DFT results

Within HSE06 ΔSCF on r²SCAN+rVV10 geometries, an Al atom (bonded to 3 C, and to F of the surface) of intact adsorbed AlMe3 on AlN(0001) with 75% F coverage relative to the top-layer Al sites (surface concentration Γ = 1.00 nm⁻²) (remark: not checked against measurements; the slab has an unscreened polarization field; a bond of the surface opens) is found to have a core-level Al 2p3/2 binding-energy shift (relative to Al bonded to 3 C in gaseous AlMe3) of 1.52 eV.
Within HSE06 ΔSCF on r²SCAN+rVV10 geometries, a surface Al atom (bonded to 3 O, and to Cl of the adsorbate; 0.2 Å below the adsorbate-free surface's top heavy atom) beside reacted ZrCl4 (split into Cl3Zr (on Al and O) and Cl (on Al)) on clean a-Al2O3 slab (surface concentration Γ = 0.90 nm⁻²) (remark: its lab check passed, but had no case like this; one small patch, and a learned potential made the glass; other products may be lower) is found to have a core-level Al 2p3/2 binding-energy shift (relative to the substrate's own line) of 0.54 eV.